Simulation summary

DFT-HSE06 predicts that K₈Tl₃MgNbO₃F₁₂ (#107) has a calculated band gap of 3.0 eV.
DFT-r2SCAN gives La2SiON2Cl2 (I-4) a net magnetization of 0.0 Bohr magnetons per atom.
DFT-r2SCAN predicts that intermetallic Ni₉Ir₂Zn (#164) has a shear modulus G of 100 GPa and an elastic modulus (E) of 262 GPa.
DFT-r2SCAN gives the (111) surface of SrGdO2F (Pnma) a surface energy of 1.0 J/m².
r²SCAN+rVV10 gives the (110) surface plane of Ba₂PdGeO₆ (#225) a WF of 5.9 eV.
r²SCANh predicts that Ca₂₃InPaW₇O₄₈ (#2) has a net magnetization of 0.0 Bohr magnetons per atom.
DFT-r2SCAN gives YbPtCu4 (F-43m) a density of 12.21 g/cc, an energy above the lowest-energy combination of other phases of 51 meV per atom, an E_coh of 4.24 eV per atom and an electronic DOS g(E_F) of 0.52 per eV per atom.
r²SCAN+rVV10 gives GaAl₃Ge₄As₄O₂₄ (#35) a bulk modulus B_0 of 251 GPa.